Calculated properties

* elementary step cyclo[CH(O)CH2CH2CHCHCH]* → 1,3-CHD* + O* over Ru(0001), chd: 1,3-cyclohexadiene: RPBE//rev-vdW-DF2 activation barrier from the adsorbed reactant 0.65 eV
* the reaction SiHCH3* → CH3* + SiH* on Mo(110): optB88-vdW//rev-vdW-DF2 (remark: the same calculation in rev-vdW-DF2 missed its lab check) activation barrier from the adsorbed reactant 1.06 eV